| formula | space group | method | result |
|---|---|---|---|
| tetragonal Al4Au3GeSr2 | P-4m2 | r2SCAN | Im ε_inter at ħω = 0.5 eV 79; Im ε_inter at ħω = 0.75 eV 45; Im ε_inter at ħω = 1 eV 37; Im ε_inter at ħω = 1.25 eV 30; Im ε_inter at ħω = 1.5 eV 20; Im ε_inter at ħω = 2 eV 13 |
| C16H19NO3 | P-1 | r2SCAN+rVV10 | ΔE(VB1–VB2) 0.41 eV |